First-principles data

compound  symmetry  system  theory  remark  result
SiOCH, modeled as methylated amorphous SiO<sub>2</sub> with 2.8 Si-CH<sub>3</sub> and 1.4 OH per nm²  -  pinacolborane adsorbed, 1.45 nm² cell  transition-state theory on HSE06-D3(BJ)//r2SCAN+rVV10  not checked against measurements; one patch of a glass that a learned potential made; the slab may have a lower form  Arrhenius activation energy of molecular desorption (250 °C) 0.71 eV; log10 of the rate constant of molecular desorption in s⁻¹ (150 °C) 8.9; log10 of the rate constant of molecular desorption in s⁻¹ (250 °C) 10.5; log10 of the rate constant of molecular desorption in s⁻¹ (350 °C) 11.6; log10 of the rate constant of molecular desorption in s⁻¹ (450 °C) 12.3
additional copper atom in the amorphous W<sub>39</sub>Si<sub>23</sub>N<sub>38</sub> matrix  -  relaxed from the largest voids, mean over sites  DFT (r2SCAN)  a learned potential made the glass  Bader charge of Cu (at the easiest hop's saddle) 0.36 e; Bader volume of Cu (at the easiest hop's saddle) 12.9 Å³; magnetic moment of Cu (at the easiest hop's saddle) 0.0 μB; distance from Cu to its nearest atom (at the easiest hop's saddle) 1.96 Å
I⁺ + Bi + 2e⁻ channel in the electron ionization of gas-phase BiI  -  -  PBE0-D3(BJ)//ωB97X-D3(BJ)  not checked against measurements  thermochemical threshold energy at 0 K 12.59 eV
CH<sub>2</sub>NH<sub>2</sub>_ad → CHNH<sub>2</sub>_ad + H_ad on Al-terminated γ-TiAl (110)  -  -  harmonic transition-state theory on rev-vdW-DF2  this method missed its lab check on barriers  log10 of the forward rate constant in s⁻¹ (200 °C) 4.5; log10 of the forward rate constant in s⁻¹ (300 °C) 6.0; log10 of the forward rate constant in s⁻¹ (400 °C) 7.0; log10 of the backward rate constant in s⁻¹ (300 °C, per site at unit coverages) 3.6
regular Si-Si bond with added H near the interface of nitrided SiO2 on Si(001)  -  1.2 Å into the Si from interface 1  HISS  one site in one model; the defect moves or rebonds away from this site; not checked against measurements  binding energy (positive if bound) relative to a free H atom (charge 0 before and after) 1.52 eV
AbA BcB CaC van der Waals homostructure of 3 WSe<sub>2</sub> layers  -  sites lettered from the bottom, anions in capitals  DFT (LDA)  not checked against measurements  lattice constant (fixed at the lone layer's) 3.252 Å; electrostatic potential step (vacuum above minus below) -132.6 mV; out-of-plane 2D polarization (positive upward) -1.174 pC/m
gas-phase dipolar dissociation e⁻ + Si(SiH<sub>3</sub>)F<sub>3</sub> → SiF<sub>3</sub>⁻ + SiH<sub>3</sub>⁺ + e⁻  -  -  B2GP-PLYP-D3(BJ)//ωB97X-D3(BJ)  not checked against measurements  thermochemical threshold energy at 0 K 9.20 eV
IrAl  Pm-3m, No. 221  suspended 0.48 nm diameter [100]-oriented nanowire, 4 atoms per repeat, as Al2Ir2  RPBE on rescaled r2SCAN geometries  -  largest atomic magnetic moment 0.45 μB; lowest atomic magnetic moment (negative if opposed to the largest) -0.01 μB; net sum of the atomic magnetic moments (per 4-atom cell) 0.88 μB
electron-impact dissociative attachment of CBrI gas forming CI and Br⁻  -  -  PBE0-D3(BJ)//ωB97X-D3(BJ)  not checked against measurements  thermochemical threshold energy at 0 K -0.48 eV
a-In–Ga–Zn–O with cation ratio In:Ga:Zn = 3:1:1  -  O atom (bonded to 1 In and 3 Zn; 2.96 Å from the defect) at an O vacancy holding one H (charge -1; as H on metal; the missing O was bonded to 2 In and 2 Zn; nearest metals Zn at 2.0 Å, In at 2.3 Å, In at 2.4 Å, Ga at 2.5 Å and Zn at 2.6 Å)  LAK on r2SCAN geometries  such values missed their lab check; a learned potential made the glass; it may ionize in a larger cell; metals trap two of the electrons, and in HSE06 such forms are almost never as stable as charge +1  quadrupole coupling C_Q of ¹⁷O 2.55 MHz
gas-phase electron-impact dissociative ionization SeH(NH<sub>2</sub>) + e⁻ → NH<sub>2</sub>⁺ + SeH + 2e⁻  -  -  ωB97M-V//ωB97X-D3(BJ)  not checked against measurements  thermochemical threshold energy at 0 K 13.43 eV
pseudomorphic Zr on bare TiC(100)  -  -  RPBE  the same calculation in r2SCAN+rVV10 missed its lab check on wetting  energy per atom to add monolayer 1 from the unstrained bulk metal (negative if it wets) 0.00 eV; energy per atom to add monolayer 2 from the unstrained bulk metal -0.04 eV; energy per atom to add monolayer 3 from the unstrained bulk metal 0.09 eV; change in surface energy from the first monolayer, against the bulk metal -0.01 J/m²; binding energy per atom of the first monolayer against free atoms (positive if bound) 5.66 eV
dissociative attachment process e + MoH(CO)₂ → H⁻ + Mo(CO)₂ in the gas phase  -  -  ωB97M-V//ωB97X-D3(BJ)  not checked against measurements; a ground state's spin is unsure  thermochemical threshold energy at 0 K 2.08 eV
Si-terminated TaSi<sub>2</sub>(10-12) surface with one Si atom at 0.4 Å depth replaced by Ru  -  -  RPBE on rescaled rev-vdW-DF2 geometries  the same calculation in rev-vdW-DF2 missed its lab check on pure metals  substitution energy (Ru taken from solid Ru, Si returned to solid Si) 1.26 eV; segregation energy (from the like site 4.2 Å deep, negative if this site is favored) -0.30 eV
the aqueous cleavage of the Si-N bond of Si(OH)3-N(SiH3)2 (a cluster model of silicon nitride) by HO2⁻ (keeping its O-O bond)  -  3 further explicit waters, etchant at 1 mol/L, associative path  PBE0-D3(BJ)/SMD//B3LYP-D4  this method missed its lab check  Gibbs energy of the reactant complex relative to the separated reactants (25 °C) -22.0 kJ/mol; Gibbs energy of the first transition state relative to the separated reactants (Si-O forms, 25 °C) 29.3 kJ/mol; Gibbs energy of the first intermediate relative to the separated reactants (adduct, 25 °C) 16.4 kJ/mol; Gibbs energy of the second intermediate relative to the separated reactants (adduct, 25 °C) 52.4 kJ/mol; Gibbs energy of the product complex relative to the separated reactants (25 °C) -23.5 kJ/mol
SiO<sub>2</sub> on the polar planes of GaN  -  Ga atom (bonded to 3 N at 1.93 to 1.94 Å; 2.0 Å from the defect's centre; 5.9 Å into the GaN from the interface at the Ga face (0001) of GaN) at an N vacancy (charge +1; 5.9 Å into the GaN from the interface at the N face (000-1) of GaN) in a stack  PBEsol ΔSCF on HSE06 geometries  atoms' shifts narrowly missed their lab check; one small model of the interface  core-level Ga 2p binding-energy shift (relative to the same atom without the defect) 0.53 eV; initial-state part of the Ga 2p shift (relative to the same atom without the defect) 0.93 eV; final-state (screening) part of the Ga 2p shift (relative to the same atom without the defect) -0.40 eV
MoO<sub>2</sub>F<sub>2</sub>/Mo(321)  -  -  rev-vdW-DF2  this method missed its lab check; some starts fell apart, so it may be short-lived  adsorption energy (negative if bound) -5.18 eV; formation energy (against Mo(s), HF(g), H2O(g) and H2(g)) -5.61 eV
TiSi<sub>2</sub>  Fddd, No. 70  Fe diffusion via vacancies, on Ti's site, paired with a vacancy of Ti, axes a < b < c  DFT (r2SCAN)  not checked against measurements; an upper bound; a lower path may be missing; activation energies built on it missed their lab check  migration barrier (along [1-10]) 3.88 eV; upper bound on the migration barrier (within the (001) plane) 4.10 eV; upper bound on the migration barrier (in all three dimensions) 4.14 eV; top of the highest hop in which the guest moves (above the lowest guest-vacancy pair) 3.45 eV
gaseous CrOBr  -  name: bromooxochromium  ωB97X-D3(BJ)  -  harmonic wavenumber (mode 1 of 3 in ascending order) 126 cm-1; harmonic wavenumber (mode 2 of 3 in ascending order) 328 cm-1; harmonic wavenumber (mode 3 of 3 in ascending order) 1016 cm-1
polar orthorhombic (Pca21) Hf0.5Zr0.5O2 with Ge on 9.38% of the cation sites  -  stress-free, one quasi-random Zr15Hf14Ge3O64 cell, uniform polarization reversal with the polar and spacer layers swapping roles  DFT (r2SCAN)  not checked against measurements; another path to the same state is lower  switching barrier 18.0 meV per formula unit
gas-phase formation of NbClF<sub>4</sub> and BCl<sub>2</sub>F from NbF<sub>5</sub> and BCl<sub>3</sub> via ligand exchange  -  -  ωB97M-V//ωB97X-D3(BJ)  not checked against measurements  reaction enthalpy at 298 K -30.2 kJ/mol; Gibbs energy of reaction at 100 °C and 1 bar -36.4 kJ/mol; Gibbs energy of reaction at 200 °C and 1 bar -37.9 kJ/mol; Gibbs energy of reaction at 300 °C and 1 bar -39.3 kJ/mol; Gibbs energy of reaction at 400 °C and 1 bar -40.8 kJ/mol
gas-phase dissociation BH2(NMe3) → BH2 + NMe3  -  -  r2SCAN-D4//ωB97X-D3(BJ)  not checked against measurements  bond dissociation energy at 0 K 1.75 eV
reaction Ti(N(CH3)2)2Cl2(g) + 7 AlH3(N(CH3)3)(g) → Al3Ti(s) + 2 AlH2(N(CH3)2)(g) + 2 AlH2Cl(g) + 7 N(CH3)3(g) + 13/2 H2(g)  -  -  rev-vdW-DF2  this method missed its lab check, putting depositions too far uphill  electronic reaction energy 2.86 eV; reaction free energy with each gas at 1 bar (200 °C) -3.46 eV; reaction free energy with each gas at 1 bar (300 °C) -4.66 eV; reaction free energy with each gas at 1 bar (400 °C) -5.85 eV
gaseous Ge(SH)3⁻  -  singlet, anion of: tris(sulfanyl)germanium  ωB97X-D3(BJ)  -  Ge-S distance (center to ligand) 2.343 Å; smallest S-Ge-S angle 92 degrees; largest S-Ge-S angle 100 degrees